First-principles data

1. O dangling bond backed by a single Al near the interface of amorphous Al₂O₃ deposited on monolayer WSe₂, 1.2 Å from interface 2 on the amorphous Al₂O₃ side: TASK (remark: one site in one model; one charge is only metastable; the defect moves or rebonds away from this site; the same calculation in HSE06 missed its lab check) Fermi level at the 0/-1 charge-state crossover, relative to the monolayer WSe₂ VBM -1.90 eV
2. Se vacancy with added N near the interface of amorphous HfO2 on monolayer WSe2, 1.6 Å inside the WSe₂ monolayer, measured from interface 1: TASK (remark: one site in one model; one charge is only metastable; the same calculation in HSE06 missed its lab check) Fermi level at the +1/0 charge-state crossover, relative to the monolayer WSe₂ VBM -0.10 eV